First-principles data

DD-RSH-CAM gives a vacancy on the silver sublattice (V$_{\mathrm{Ag}}$) in ordered AgIn$_{0.5}$Ga$_{0.5}$Se$_{2}$ (I$\bar{4}$) (Wyckoff site 2c, atomic coordinates 0, 0.5, 0.25) a transition level above valence band (0/-1) of 0.05 eV and a transition level below conduction band (0/-1) of 1.55 eV.

HSE06 gives nitrogen replacing selenium (N$_{\mathrm{Se}}$) in GeSiSe$_{3}$ (C2/m) (crystallographic site 4i, (x, y, z) = (0.15, 0, 0.59)) a transition level above valence band (0/-1) of 0.11 eV and a transition level below conduction band (0/-1) of 1.43 eV.

r²SCAN gives the complex formed by substitutional carbon and substitutional nitrogen (C$_{\mathrm{Ge}}$–N$_{\mathrm{Ge}}$) in diamond-cubic germanium a transition level above valence band (0/-1) of 0.20 eV, a transition level above valence band (-1/-2) of 0.28 eV and a transition level above valence band (-2/-3) of 0.43 eV.

HSE06 gives a tellurium antisite on the zinc site (Te$_{\mathrm{Zn}}$) in ordered Mg$_{0.5}$Zn$_{0.5}$Te (P$\bar{4}$m2) (remark: further charges may be stable) a transition level above valence band (+2/+1) of 0.28 eV, a transition level below conduction band (+2/+1) of 2.27 eV, a transition level above valence band (+1/0) of 0.61 eV, a transition level below conduction band (+1/0) of 1.94 eV, a transition level above valence band (0/-2) of 1.59 eV and a transition level below conduction band (0/-2) of 0.95 eV.

HSE06 predicts that aluminum replacing zinc (Al$_{\mathrm{Zn}}$) in wurtzite-stannite CZGeS (Pmn2$_{1}$) (remark: further charges may be stable) has a transition level above valence band (+1/-1) of 1.61 eV and a transition level below conduction band (+1/-1) of 0.16 eV.

HSE06 gives a vacancy on the oxygen sublattice (V$_{\mathrm{O}}$) in BaNb$_{2}$O$_{6}$ (barium metaniobate) (Pbam) (4g site at (0.09, 0.35, 0)) (remark: further charges may be stable) a transition level above valence band (+2/+1) of 3.62 eV and a transition level below conduction band (+2/+1) of 0.46 eV.

r2SCAN with HSE06 band edges gives La on Ba's site in Ba5SrO6 (C2/m) (site 4g at 0 0.34 0) (remark: Its formation energy is below zero at every Fermi level, so either the crystal takes up this defect in bulk, or a competing phase that would limit it isn't listed) a transition level above valence band (+1/0) of 3.48 eV and a transition level below conduction band (+1/0) of 0.00 eV.

HSE06 predicts that nitrogen replacing oxygen (N$_{\mathrm{O}}$) in Sc$_{11}$Nb$_{3}$O$_{24}$ (P1) (at (0.44, 0.84, 0.76), Wyckoff 1a) has a transition level above valence band (+3/+2) of 0.95 eV and a transition level below conduction band (+3/+2) of 3.57 eV.

r2SCAN with HSE06 band edges predicts that beryllium replacing boron (Be$_{\mathrm{B}}$) in Tl$_{3}$BS$_{3}$ (P2$_{1}$/m) (remark: further charges may be stable) has a transition level above valence band (+1/-1) of 0.12 eV and a transition level below conduction band (+1/-1) of 1.64 eV.

r2SCAN with HSE06 band edges predicts that a native sulfur interstitial (S$_{\mathrm{i}}$) in TlTaS$_{3}$ (Pnma) (remark: further charges may be stable) has a transition level above valence band (+4/+3) of 0.39 eV, a transition level below conduction band (+4/+3) of 0.71 eV, a transition level above valence band (+3/+2) of 0.41 eV, a transition level below conduction band (+3/+2) of 0.68 eV, a transition level above valence band (+2/0) of 0.76 eV and a transition level below conduction band (+2/0) of 0.34 eV.

HSE06 predicts that promethium replacing silver (Pm$_{\mathrm{Ag}}$) in Ba$_{4}$AgAuO$_{6}$ (Cmcm) (remark: further charges may be stable; 4f levels left out) has a transition level above valence band (+2/0) of 1.87 eV and a transition level below conduction band (+2/0) of 1.20 eV.

DD-RSH-CAM predicts that Ba on Sc's site in BaSc2Te4 (Pnma) (site 4c at 0.06 0.25 0.39) has a transition level above valence band (0/-1) of 0.02 eV and a transition level below conduction band (0/-1) of 1.14 eV.

r2SCAN with HSE06 band edges gives a native chlorine interstitial (Cl$_{\mathrm{i}}$) in La(CN$_{2}$)Cl (P2$_{1}$/m) (remark: further charges may be stable) a transition level above valence band (+1/-1) of 1.41 eV and a transition level below conduction band (+1/-1) of 3.25 eV.

r2SCAN with HSE06 band edges gives P vacancy in Ga7AlP8 (F-43m) (site 16e at 0.88 0.88 0.88) (remark: further charges may be stable) a transition level above valence band (+3/+1) of 0.20 eV, a transition level below conduction band (+3/+1) of 2.07 eV, a transition level above valence band (+1/0) of 1.23 eV, a transition level below conduction band (+1/0) of 1.04 eV, a transition level above valence band (0/-1) of 1.33 eV and a transition level below conduction band (0/-1) of 0.94 eV.

r2SCAN+rVV10 with HSE06 band edges predicts that a vacancy on the sulfur sublattice (V$_{\mathrm{S}}$) in CsSmSiS$_{4}$ (P2$_{1}$2$_{1}$2$_{1}$) (at (0.11, 0.25, 0.85), Wyckoff 4a) (remark: 4f levels left out) has a transition level above valence band (+2/+1) of 1.31 eV, a transition level below conduction band (+2/+1) of 2.51 eV, a transition level above valence band (+1/0) of 1.50 eV and a transition level below conduction band (+1/0) of 2.31 eV.

r2SCAN with HSE06 band edges gives a vacancy on the oxygen sublattice (V$_{\mathrm{O}}$) in Ag$_{2}$O$_{3}$ (silver sesquioxide) (Fdd2) (Wyckoff site 16b, x = 0.02, y = 0.33, z = 0.12) (remark: further charges may be stable) a transition level above valence band (+2/+1) of 0.90 eV and a transition level below conduction band (+2/+1) of 0.85 eV.